Computed values

With r2SCAN+rVV10, we obtain for silver indium aluminum telluride (Ag2InAlTe4) (I-4) a density ρ of 5.66 g/cm3, an energy above the convex hull of competing phases of 0 meV per atom and a crystal binding energy relative to isolated atoms of 3.20 eV per atom.